We ran r²SCAN on Rb3TlTa2S2Br10 (Pmm2) and found that its electron effective mass is 1.28 electron masses.

When orthorhombic Sc2TaNbO8 (Immm) is calculated with PBEsol, the electron effective mass is 0.89 electron masses.

We ran r²SCAN+D3(BJ) on an atomically thin sheet of monoclinic CuSe2Cl (P2_1/c) (5-layer) and found that its electron effective mass is 0.91 electron masses.

When MgPbSSe (P-6m2) is calculated with SCAN+rVV10 (remark: doubtful), the electron effective mass is 0.70 electron masses.

When CdI2-type SiS2 is calculated with PBEsol, the electron effective mass is 0.37 electron masses.

When TlO3Br (R3m) is calculated with PBEsol, the electron effective mass is 0.66 electron masses.

We ran LDA+U on CoS2Cl2 (C2/m) (remark: doubtful) and found that its electron effective mass is 0.70 electron masses.

We ran r²SCAN on orthorhombic Ca3SiS (Imma) and found that its electron effective mass is 0.69 electron masses.

We ran PBEsol on monoclinic BaAuBiSe3 (P2_1/m) and found that its electron effective mass is 0.26 electron masses.

We ran PBEsol on BaSrIn2I6 (R3) (remark: doubtful) and found that its electron effective mass is 0.94 electron masses.

We ran PBEsol on Sn2Pb3STe4 (Imm2) (remark: doubtful: the gap is so narrow that the bands may be inverted) and found that its electron effective mass is 0.32 electron masses.

When monoclinic Cu2CdSiS3Se (Cm) is calculated with r²SCAN, the electron effective mass is 0.19 electron masses.

We ran r²SCAN on tetragonal NaCd2InS4 (I-42m) and found that its electron effective mass is 0.21 electron masses.

We ran MS-B86bl on SNAS (Sr3Al3Si2NbO14) (remark: doubtful) and found that its electron effective mass is 2.57 electron masses.

When monoclinic In2Ga2Al3N7 (Cm) is calculated with r²SCAN, the electron effective mass is 0.21 electron masses.

We ran r²SCAN-L on InGa2Te2Se (Cm) and found that its electron effective mass is 0.23 electron masses.

We ran r²SCAN on orthorhombic BaCa3Ge2 (Pmc2_1) and found that its electron effective mass is 0.24 electron masses.

When orthorhombic Sr2TeSe5 (Cmm2) is calculated with PBEsol, the electron effective mass is 0.38 electron masses.

When orthorhombic YMoN3 (Ama2) is calculated with PBEsol (remark: doubtful), the electron effective mass is 0.65 electron masses.

When rhombohedral MgPbSe2 (R3m) is calculated with mBEEF, the electron effective mass is 0.39 electron masses.

When tetragonal SnO2 (I4_1/amd) is calculated with LAK, the electron effective mass is 0.31 electron masses. In experiments on SnO2 (rutile, P42/mnm), the electron mass is 0.24 m_e.

We ran HSE06 on Ag4CoIr3Te8 (R-3m) and found that its electron effective mass is 0.30 electron masses.

When tetragonal Rb5AuO2Te (P4/mmm) is calculated with PBEsol, the electron effective mass is 0.92 electron masses.

We ran PBEsol on orthorhombic CdMg2ZnTe4 (Pmm2) and found that its electron effective mass is 0.12 electron masses.

When a sheet of BiSbTe3 (Pmn21) (1 layer) is calculated with LDA, the electron effective mass is 0.11 electron masses.

When an atomically thin sheet of monoclinic Mo2S3Te (C2/m) (layer number N = 1) is calculated with rVV10, the electron effective mass is 0.61 electron masses.

When monoclinic Pt3Zn2O8 (C2/m) is calculated with PBEsol (remark: doubtful), the electron effective mass is 1.06 electron masses.

We ran vdW-DF2 on cubic Li4Y3LuPt4Ge4 (P-43m) and found that its electron effective mass is 0.35 electron masses.

We ran r²SCAN on cubic ZrAuGa (F-43m) and found that its electron effective mass is 0.45 electron masses.

When tetragonal Ba4Si3GeN8 (P-4) is calculated with PBEsol+D3(BJ), the electron effective mass is 0.97 electron masses.

We ran MS2 on Cd3HgSe3S (Amm2) and found that its electron effective mass is 0.05 electron masses.

When monoclinic HfZrSe4 (Pc) is calculated with rev-vdW-DF2 (remark: doubtful), the electron effective mass is 0.84 electron masses.